Calculated properties

crystal; system; method; total spin-up minus spin-down population of the In atoms [electrons]; total spin-up minus spin-down population of the N atoms [electrons]; total spin-up minus spin-down population of the O atoms [electrons]; total spin-up minus spin-down population of the Si atoms [electrons]
bixbyite diindium trioxide; Si_In–N_O center, charge +3, spin 1/2, on the In site with 6 O at a mean 2.19 Å, about C1 symmetry; HSE06; 0.02; 0.72; 0.27; 0.00